Calculated properties

a-Si₃N₄ with 4.3 NH₂/nm² and 4.3 NH/nm², MoOF4 adsorbed on a full inhibitor layer of acetic acid (bound by AcOH + NH2* → C2H3O2* + NH3; 4.3 per nm²), 1.16 nm² periodic slab model by r2SCAN+rVV10 (remark: not checked against measurements; one patch of a glass that a learned potential made; the slab has a lower form) → molecular adsorption energy (negative if bound) -1.27 eV
Gd-doped monoclinic Hf₀.₅Zr₀.₅O₂ (P21/c) with Gd on 6.25% of cation sites and charge-compensating vacancies on 1.56% of O sites, film constrained in plane to the (001) net of the polar phase, biaxially strained by +3%, own lowest-energy orientation, alloy modeled by one Hf₁₅Zr₁₅Gd₂O₆₃ SQS by r2SCAN+rVV10 → volume per cation site 35.76 Å3, average in-plane stress (positive = tensile, negative = compressive) 3.7 GPa